Crystal  Symmetry  System  Theory  Strain-induced change in total energy [meV atom⁻¹]  Average of the two in-plane principal stresses (tension taken as positive) [GPa]
CuPt-ordered GaP0.5As0.5  #160  +2% equibiaxial strain in (0001)  MACE-MPA-0 (machine-learned potential)  8.396  2.932